First-principles data

Compound & Space group & System & Method & Theoretical band gap [eV] & measured \\
\hline
orthorhombic MgSiN$_2$(010) surface & - & 16.2 Å thick film & HSE06@PBE & 4.29 & bulk MgSiN2 (Pna21): band gap = 5.6 eV (X-ray emission and absorption) \\
RbScO2 & P63/mmc & (11-20) surface, 8.2 Å film & DFT (PBE) & 1.86 & - \\
B$_5$N$_2$P$_3$(010) surface & Imm2, #44 & 7.4 Å thick film & DFT (PBE) & 0.00 & - \\
quartz (SiO$_2$) & P3$_1$21, #152 & (0001) face, 9.1 Å thick film & HSE06@PBE & 5.64 & bulk SiO2 (quartz, P3121): band gap = 9.0 eV (approximate) \\